Crystal & Space group & Functional & V/N [Å³/atom] \\
\hline
tetragonal Al4Ba2CuGa3 & P-4m2 & DFT (r2SCAN) & 22 \\